Computed values

crystal	case	functional	remark	result
bimolecular oxidative-addition reaction between Co(CO)3(g) and SiH4(g) producing CoH(SiH3)(CO)3(g)	-	collision-limit rate theory on PBE0-D3(BJ)//ωB97X-D3(BJ)	the same calculation in ωB97M-V missed its lab check on rates; no saddle was found, and the real rate may be far lower; one step's saddle wasn't found in DFT; may be far slower at low pressure; the bond is only partly broken in the product	log10 of an upper bound on the rate constant in cm³ molecule⁻¹ s⁻¹ (100 °C, high-pressure limit) -9.4; log10 of an upper bound on the rate constant in cm³ molecule⁻¹ s⁻¹ (200 °C, high-pressure limit) -9.3; log10 of an upper bound on the rate constant in cm³ molecule⁻¹ s⁻¹ (300 °C, high-pressure limit) -9.3; log10 of an upper bound on the rate constant in cm³ molecule⁻¹ s⁻¹ (400 °C, high-pressure limit) -9.3
bimolecular gas-phase insertion step SiH2 + PtCl2(CO)2 → Pt(SiH2Cl)Cl(CO)2	-	collision theory for hard spheres 5 Å across	not checked against measurements; no saddle was found, and the real rate may be far lower; may be far slower at low pressure	log10 of an upper bound on the rate constant in cm³ molecule⁻¹ s⁻¹ (100 °C, high-pressure limit) -9.4; log10 of an upper bound on the rate constant in cm³ molecule⁻¹ s⁻¹ (200 °C, high-pressure limit) -9.3; log10 of an upper bound on the rate constant in cm³ molecule⁻¹ s⁻¹ (300 °C, high-pressure limit) -9.3; log10 of an upper bound on the rate constant in cm³ molecule⁻¹ s⁻¹ (400 °C, high-pressure limit) -9.2
bimolecular oxidative-addition reaction between RhH(CO)3(g) and SiH4(g) producing RhH2(SiH3)(CO)3(g)	-	collision-limit rate theory on ωB97M-V//ωB97X-D3(BJ)	this method missed its lab check on rates; no saddle was found, and the real rate may be far lower; may be far slower at low pressure	log10 of an upper bound on the rate constant in cm³ molecule⁻¹ s⁻¹ (100 °C, high-pressure limit) -9.4; log10 of an upper bound on the rate constant in cm³ molecule⁻¹ s⁻¹ (200 °C, high-pressure limit) -9.3; log10 of an upper bound on the rate constant in cm³ molecule⁻¹ s⁻¹ (300 °C, high-pressure limit) -9.3; log10 of an upper bound on the rate constant in cm³ molecule⁻¹ s⁻¹ (400 °C, high-pressure limit) -9.4
gas-phase Cl/N(CH3)2 exchange between RhCl(CO)2 and Al(N(CH3)2)3 yielding Rh(N(CH3)2)(CO)2 and Al(N(CH3)2)2Cl	-	collision-limit rate theory on PBE0-D3(BJ)//ωB97X-D3(BJ)	not checked against measurements; no saddle was found, and the real rate may be far lower; the pair may be trapped as a complex	log10 of an upper bound on the rate constant in cm³ molecule⁻¹ s⁻¹ (100 °C, high-pressure limit) -9.6; log10 of an upper bound on the rate constant in cm³ molecule⁻¹ s⁻¹ (200 °C, high-pressure limit) -9.6; log10 of an upper bound on the rate constant in cm³ molecule⁻¹ s⁻¹ (300 °C, high-pressure limit) -9.5; log10 of an upper bound on the rate constant in cm³ molecule⁻¹ s⁻¹ (400 °C, high-pressure limit) -9.5
gas-phase formation of NbBr4Cl and AlBrCl2 from NbBr5 and AlCl3 via ligand exchange	-	collision-limit rate theory on PBE0-D3(BJ)//ωB97X-D3(BJ)	not checked against measurements; no saddle was found, and the real rate may be far lower	log10 of an upper bound on the rate constant in cm³ molecule⁻¹ s⁻¹ (100 °C, high-pressure limit) -9.8; log10 of an upper bound on the rate constant in cm³ molecule⁻¹ s⁻¹ (200 °C, high-pressure limit) -9.7; log10 of an upper bound on the rate constant in cm³ molecule⁻¹ s⁻¹ (300 °C, high-pressure limit) -9.7; log10 of an upper bound on the rate constant in cm³ molecule⁻¹ s⁻¹ (400 °C, high-pressure limit) -9.6
gas-phase formation of WHCl4 and AlH2Cl from WCl5 and AlH3 via ligand exchange	-	collision theory for hard spheres 5 Å across	not checked against measurements; no saddle was found, and the real rate may be far lower; the pair may be trapped as a complex	log10 of an upper bound on the rate constant in cm³ molecule⁻¹ s⁻¹ (100 °C, high-pressure limit) -9.4; log10 of an upper bound on the rate constant in cm³ molecule⁻¹ s⁻¹ (200 °C, high-pressure limit) -9.3; log10 of an upper bound on the rate constant in cm³ molecule⁻¹ s⁻¹ (300 °C, high-pressure limit) -9.3; log10 of an upper bound on the rate constant in cm³ molecule⁻¹ s⁻¹ (400 °C, high-pressure limit) -9.2
gas-phase formation of MoO2BrCl and AlBrCl2 from MoO2Br2 and AlCl3 via ligand exchange	-	collision-limit rate theory on PBE0-D3(BJ)//ωB97X-D3(BJ)	not checked against measurements; no saddle was found, and the real rate may be far lower	log10 of an upper bound on the rate constant in cm³ molecule⁻¹ s⁻¹ (100 °C, high-pressure limit) -9.9; log10 of an upper bound on the rate constant in cm³ molecule⁻¹ s⁻¹ (200 °C, high-pressure limit) -9.8; log10 of an upper bound on the rate constant in cm³ molecule⁻¹ s⁻¹ (300 °C, high-pressure limit) -9.7; log10 of an upper bound on the rate constant in cm³ molecule⁻¹ s⁻¹ (400 °C, high-pressure limit) -9.7
gas-phase Cl/N(CH3)2 exchange between HfCl4 and Al(N(CH3)2)3 yielding Hf(N(CH3)2)Cl3 and Al(N(CH3)2)2Cl	-	collision theory for hard spheres 5 Å across	not checked against measurements; no saddle was found, and the real rate may be far lower; the pair may be trapped as a complex	log10 of an upper bound on the rate constant in cm³ molecule⁻¹ s⁻¹ (100 °C, high-pressure limit) -9.7; log10 of an upper bound on the rate constant in cm³ molecule⁻¹ s⁻¹ (200 °C, high-pressure limit) -9.6; log10 of an upper bound on the rate constant in cm³ molecule⁻¹ s⁻¹ (300 °C, high-pressure limit) -9.6; log10 of an upper bound on the rate constant in cm³ molecule⁻¹ s⁻¹ (400 °C, high-pressure limit) -9.5
the gas-phase ligand exchange MoF5 + Zn(C2H5)2 → Mo(C2H5)F4 + Zn(C2H5)F	-	collision theory for hard spheres 5 Å across	not checked against measurements; no saddle was found, and the real rate may be far lower	log10 of an upper bound on the rate constant in cm³ molecule⁻¹ s⁻¹ (100 °C, high-pressure limit) -9.6; log10 of an upper bound on the rate constant in cm³ molecule⁻¹ s⁻¹ (200 °C, high-pressure limit) -9.5; log10 of an upper bound on the rate constant in cm³ molecule⁻¹ s⁻¹ (300 °C, high-pressure limit) -9.5; log10 of an upper bound on the rate constant in cm³ molecule⁻¹ s⁻¹ (400 °C, high-pressure limit) -9.5
gas-phase reaction Al(CH3CH(CH3)O)(CH3)2 + SiH3OH → Al(OSiH3)(CH3)2 + CH3CH(CH3)OH	second reactant: a molecular model of a lone silanol, in its smallest model; surface modeled: silica	collision theory for hard spheres 5 Å across	not checked against measurements; no saddle was found, and the real rate may be far lower	log10 of an upper bound on the rate constant in cm³ molecule⁻¹ s⁻¹ (100 °C, high-pressure limit) -9.4; log10 of an upper bound on the rate constant in cm³ molecule⁻¹ s⁻¹ (200 °C, high-pressure limit) -9.4; log10 of an upper bound on the rate constant in cm³ molecule⁻¹ s⁻¹ (300 °C, high-pressure limit) -9.3; log10 of an upper bound on the rate constant in cm³ molecule⁻¹ s⁻¹ (400 °C, high-pressure limit) -9.3
the gas-phase reaction Al(CH3CH(CH3)O)(CH3)2 + Si(O)(OSiH3)2 → Al(OSi(CH3)(OSiH3)2)(CH3CH(CH3)O)(CH3)	second reactant: a molecular model of a silanone, which is an Si=O; surface modeled: silica	collision theory for hard spheres 5 Å across	not checked against measurements; no saddle was found, and the real rate may be far lower	log10 of an upper bound on the rate constant in cm³ molecule⁻¹ s⁻¹ (100 °C, high-pressure limit) -9.6; log10 of an upper bound on the rate constant in cm³ molecule⁻¹ s⁻¹ (200 °C, high-pressure limit) -9.5; log10 of an upper bound on the rate constant in cm³ molecule⁻¹ s⁻¹ (300 °C, high-pressure limit) -9.5; log10 of an upper bound on the rate constant in cm³ molecule⁻¹ s⁻¹ (400 °C, high-pressure limit) -9.4
the gas-phase ligand exchange MoOCl3 + AlH3 → MoH(O)Cl2 + AlH2Cl	-	collision theory for hard spheres 5 Å across	not checked against measurements; no saddle was found, and the real rate may be far lower; the pair may be trapped as a complex	log10 of an upper bound on the rate constant in cm³ molecule⁻¹ s⁻¹ (100 °C, high-pressure limit) -9.4; log10 of an upper bound on the rate constant in cm³ molecule⁻¹ s⁻¹ (200 °C, high-pressure limit) -9.3; log10 of an upper bound on the rate constant in cm³ molecule⁻¹ s⁻¹ (300 °C, high-pressure limit) -9.3; log10 of an upper bound on the rate constant in cm³ molecule⁻¹ s⁻¹ (400 °C, high-pressure limit) -9.2
bimolecular gas-phase insertion step SiH2 + Nb(CH3)3Cl2 → Nb(SiH2Cl)(CH3)3Cl	-	collision theory for hard spheres 5 Å across	not checked against measurements; no saddle was found, and the real rate may be far lower; may be far slower at low pressure	log10 of an upper bound on the rate constant in cm³ molecule⁻¹ s⁻¹ (100 °C, high-pressure limit) -9.4; log10 of an upper bound on the rate constant in cm³ molecule⁻¹ s⁻¹ (200 °C, high-pressure limit) -9.3; log10 of an upper bound on the rate constant in cm³ molecule⁻¹ s⁻¹ (300 °C, high-pressure limit) -9.3; log10 of an upper bound on the rate constant in cm³ molecule⁻¹ s⁻¹ (400 °C, high-pressure limit) -9.2
gas-phase reaction HfF4 + CH3OH → Hf(CH3O)F3 + HF	-	collision-limit rate theory on r2SCAN-D4//ωB97X-D3(BJ)	the same calculation in ωB97M-V missed its lab check on rates; no saddle was found, and the real rate may be far lower	log10 of an upper bound on the rate constant in cm³ molecule⁻¹ s⁻¹ (100 °C, high-pressure limit) -14.3; log10 of an upper bound on the rate constant in cm³ molecule⁻¹ s⁻¹ (200 °C, high-pressure limit) -13.3; log10 of an upper bound on the rate constant in cm³ molecule⁻¹ s⁻¹ (300 °C, high-pressure limit) -12.7; log10 of an upper bound on the rate constant in cm³ molecule⁻¹ s⁻¹ (400 °C, high-pressure limit) -12.2
gas-phase formation of MoHI3 and Al(CH3)2I from MoI4 and AlH(CH3)2 via ligand exchange	-	collision theory for hard spheres 5 Å across	not checked against measurements; no saddle was found, and the real rate may be far lower	log10 of an upper bound on the rate constant in cm³ molecule⁻¹ s⁻¹ (100 °C, high-pressure limit) -9.5; log10 of an upper bound on the rate constant in cm³ molecule⁻¹ s⁻¹ (200 °C, high-pressure limit) -9.5; log10 of an upper bound on the rate constant in cm³ molecule⁻¹ s⁻¹ (300 °C, high-pressure limit) -9.4; log10 of an upper bound on the rate constant in cm³ molecule⁻¹ s⁻¹ (400 °C, high-pressure limit) -9.4
gas-phase formation of TiH(CH3)Cl2 and BH2Cl from Ti(CH3)Cl3 and BH3 via ligand exchange	-	collision-limit rate theory on ωB97M-V//ωB97X-D3(BJ)	not checked against measurements; no saddle was found, and the real rate may be far lower; the pair may be trapped as a complex	log10 of an upper bound on the rate constant in cm³ molecule⁻¹ s⁻¹ (100 °C, high-pressure limit) -19.5; log10 of an upper bound on the rate constant in cm³ molecule⁻¹ s⁻¹ (200 °C, high-pressure limit) -17.0; log10 of an upper bound on the rate constant in cm³ molecule⁻¹ s⁻¹ (300 °C, high-pressure limit) -15.4; log10 of an upper bound on the rate constant in cm³ molecule⁻¹ s⁻¹ (400 °C, high-pressure limit) -14.2
the gas-phase ligand exchange TiF4 + AlI3 → TiF3I + AlFI2	-	collision-limit rate theory on PW6B95-D3(BJ)//ωB97X-D3(BJ)	not checked against measurements; no saddle was found, and the real rate may be far lower	log10 of an upper bound on the rate constant in cm³ molecule⁻¹ s⁻¹ (100 °C, high-pressure limit) -9.9; log10 of an upper bound on the rate constant in cm³ molecule⁻¹ s⁻¹ (200 °C, high-pressure limit) -9.7; log10 of an upper bound on the rate constant in cm³ molecule⁻¹ s⁻¹ (300 °C, high-pressure limit) -9.7; log10 of an upper bound on the rate constant in cm³ molecule⁻¹ s⁻¹ (400 °C, high-pressure limit) -9.6
gas-phase formation of Ru(CH3)F4 and Al(CH3)2F from RuF5 and Al(CH3)3 via ligand exchange	-	collision theory for hard spheres 5 Å across	not checked against measurements; no saddle was found, and the real rate may be far lower	log10 of an upper bound on the rate constant in cm³ molecule⁻¹ s⁻¹ (100 °C, high-pressure limit) -9.5; log10 of an upper bound on the rate constant in cm³ molecule⁻¹ s⁻¹ (200 °C, high-pressure limit) -9.5; log10 of an upper bound on the rate constant in cm³ molecule⁻¹ s⁻¹ (300 °C, high-pressure limit) -9.4; log10 of an upper bound on the rate constant in cm³ molecule⁻¹ s⁻¹ (400 °C, high-pressure limit) -9.4
the gas-phase ligand exchange MoOCl4 + BH3 → MoH(O)Cl3 + BH2Cl	-	collision theory for hard spheres 5 Å across	not checked against measurements; no saddle was found, and the real rate may be far lower; one step's saddle wasn't found in DFT	log10 of an upper bound on the rate constant in cm³ molecule⁻¹ s⁻¹ (100 °C, high-pressure limit) -9.2; log10 of an upper bound on the rate constant in cm³ molecule⁻¹ s⁻¹ (200 °C, high-pressure limit) -9.2; log10 of an upper bound on the rate constant in cm³ molecule⁻¹ s⁻¹ (300 °C, high-pressure limit) -9.1; log10 of an upper bound on the rate constant in cm³ molecule⁻¹ s⁻¹ (400 °C, high-pressure limit) -9.1
gas-phase reaction RhCl3 + CH3OH → Rh(CH3O)Cl2 + HCl	-	collision-limit rate theory on PBE0-D3(BJ)//ωB97X-D3(BJ)	the same calculation in ωB97M-V missed its lab check on rates; no saddle was found, and the real rate may be far lower; a ground state's spin is unsure	log10 of an upper bound on the rate constant in cm³ molecule⁻¹ s⁻¹ (100 °C, high-pressure limit) -12.1; log10 of an upper bound on the rate constant in cm³ molecule⁻¹ s⁻¹ (200 °C, high-pressure limit) -11.7; log10 of an upper bound on the rate constant in cm³ molecule⁻¹ s⁻¹ (300 °C, high-pressure limit) -11.4; log10 of an upper bound on the rate constant in cm³ molecule⁻¹ s⁻¹ (400 °C, high-pressure limit) -11.2
gas-phase formation of ScHCl2 and AlH2Cl from ScCl3 and AlH3 via ligand exchange	-	collision-limit rate theory on r2SCAN-D4//ωB97X-D3(BJ)	not checked against measurements; no saddle was found, and the real rate may be far lower; the pair may be trapped as a complex	log10 of an upper bound on the rate constant in cm³ molecule⁻¹ s⁻¹ (100 °C, high-pressure limit) -16.8; log10 of an upper bound on the rate constant in cm³ molecule⁻¹ s⁻¹ (200 °C, high-pressure limit) -14.8; log10 of an upper bound on the rate constant in cm³ molecule⁻¹ s⁻¹ (300 °C, high-pressure limit) -13.6; log10 of an upper bound on the rate constant in cm³ molecule⁻¹ s⁻¹ (400 °C, high-pressure limit) -12.6
gas-phase abstraction Pt(MeCp)(CH3)3 + OH → Pt(MeCp)(CH2)(CH3)2 + H2O	-	collision theory for hard spheres 5 Å across	not checked against measurements; no saddle was found, and the real rate may be far lower	log10 of an upper bound on the rate constant in cm³ molecule⁻¹ s⁻¹ (100 °C, high-pressure limit) -9.3; log10 of an upper bound on the rate constant in cm³ molecule⁻¹ s⁻¹ (200 °C, high-pressure limit) -9.2; log10 of an upper bound on the rate constant in cm³ molecule⁻¹ s⁻¹ (300 °C, high-pressure limit) -9.2; log10 of an upper bound on the rate constant in cm³ molecule⁻¹ s⁻¹ (400 °C, high-pressure limit) -9.1
bimolecular gas-phase insertion step SiCl2 + MoCl5 → Mo(SiCl3)Cl4	-	collision theory for hard spheres 5 Å across	not checked against measurements; no saddle was found, and the real rate may be far lower; may be far slower at low pressure	log10 of an upper bound on the rate constant in cm³ molecule⁻¹ s⁻¹ (100 °C, high-pressure limit) -9.6; log10 of an upper bound on the rate constant in cm³ molecule⁻¹ s⁻¹ (200 °C, high-pressure limit) -9.5; log10 of an upper bound on the rate constant in cm³ molecule⁻¹ s⁻¹ (300 °C, high-pressure limit) -9.5; log10 of an upper bound on the rate constant in cm³ molecule⁻¹ s⁻¹ (400 °C, high-pressure limit) -9.5
homogeneous gas-phase ligand-transfer reaction [Ni(allyl)(Cp)] + BH3 → [NiH(Cp)] + BH2CH2CHCH2	-	collision-limit rate theory on CCSD(T)//ωB97X-D3(BJ)	not checked against measurements; no saddle was found, and the real rate may be far lower; a large T1 diagnostic; needs a change of spin, so may be far slower	log10 of an upper bound on the rate constant in cm³ molecule⁻¹ s⁻¹ (100 °C, triplet path, high-pressure limit) -27.1; log10 of an upper bound on the rate constant in cm³ molecule⁻¹ s⁻¹ (200 °C, triplet path, high-pressure limit) -22.6; log10 of an upper bound on the rate constant in cm³ molecule⁻¹ s⁻¹ (300 °C, triplet path, high-pressure limit) -19.7; log10 of an upper bound on the rate constant in cm³ molecule⁻¹ s⁻¹ (400 °C, triplet path, high-pressure limit) -17.6
the gas-phase ligand exchange Cu(Me-amd) + Zn(C2H5)2 → Cu(C2H5) + Zn(Me-amd)(C2H5)	Me-amd: N,N'-dimethylacetamidinate	collision-limit rate theory on PBE0-D3(BJ)//ωB97X-D3(BJ)	not checked against measurements; no saddle was found, and the real rate may be far lower; the pair may be trapped as a complex	log10 of an upper bound on the rate constant in cm³ molecule⁻¹ s⁻¹ (100 °C, high-pressure limit) -9.6; log10 of an upper bound on the rate constant in cm³ molecule⁻¹ s⁻¹ (200 °C, high-pressure limit) -9.5; log10 of an upper bound on the rate constant in cm³ molecule⁻¹ s⁻¹ (300 °C, high-pressure limit) -9.5; log10 of an upper bound on the rate constant in cm³ molecule⁻¹ s⁻¹ (400 °C, high-pressure limit) -9.4
bimolecular oxidative-addition reaction between Ru(C6H6)(g) and SiH4(g) producing RuH(C6H6)(SiH3)(g)	-	collision theory for hard spheres 5 Å across	not checked against measurements; no saddle was found, and the real rate may be far lower; one step's saddle wasn't found in DFT; needs a change of spin, so may be far slower; may be far slower at low pressure	log10 of an upper bound on the rate constant in cm³ molecule⁻¹ s⁻¹ (100 °C, triplet path, high-pressure limit) -9.4; log10 of an upper bound on the rate constant in cm³ molecule⁻¹ s⁻¹ (200 °C, triplet path, high-pressure limit) -9.3; log10 of an upper bound on the rate constant in cm³ molecule⁻¹ s⁻¹ (300 °C, triplet path, high-pressure limit) -9.3; log10 of an upper bound on the rate constant in cm³ molecule⁻¹ s⁻¹ (400 °C, triplet path, high-pressure limit) -9.2
the gas-phase ligand exchange WO2Cl2 + BH3 → WH(O)2Cl + BH2Cl	-	collision-limit rate theory on PW6B95-D3(BJ)//ωB97X-D3(BJ)	not checked against measurements; no saddle was found, and the real rate may be far lower	log10 of an upper bound on the rate constant in cm³ molecule⁻¹ s⁻¹ (100 °C, high-pressure limit) -12.2; log10 of an upper bound on the rate constant in cm³ molecule⁻¹ s⁻¹ (200 °C, high-pressure limit) -11.3; log10 of an upper bound on the rate constant in cm³ molecule⁻¹ s⁻¹ (300 °C, high-pressure limit) -10.8; log10 of an upper bound on the rate constant in cm³ molecule⁻¹ s⁻¹ (400 °C, high-pressure limit) -10.4
bimolecular gas-phase insertion step SiCl2 + ScCl3 → Sc(SiCl3)Cl2	-	collision-limit rate theory on CCSD(T)//ωB97X-D3(BJ)	the same calculation in ωB97M-V missed its lab check on rates; no saddle was found, and the real rate may be far lower; may be far slower at low pressure	log10 of an upper bound on the rate constant in cm³ molecule⁻¹ s⁻¹ (100 °C, high-pressure limit) -9.5; log10 of an upper bound on the rate constant in cm³ molecule⁻¹ s⁻¹ (200 °C, high-pressure limit) -9.5; log10 of an upper bound on the rate constant in cm³ molecule⁻¹ s⁻¹ (300 °C, high-pressure limit) -9.5; log10 of an upper bound on the rate constant in cm³ molecule⁻¹ s⁻¹ (400 °C, high-pressure limit) -9.4